First-principles data

| Compound | Symmetry | Case | Functional | Intrinsic hole–polar-phonon scattering rate at 600 K [per ps] | AMSET thermopower at 600 K for 10¹⁹ cm⁻³ hole doping [uV/K] |
|---|---|---|---|---|---|
| tetragonal CuGa₅Te₈ | #111 | temperature: 600, bands: hse06, carriers: holes, doping: 19 | AMSET without the carriers' screening of phonons (r2SCAN's bands fitted to HSE06's, without spin-orbit coupling) | 87.7 | 524 |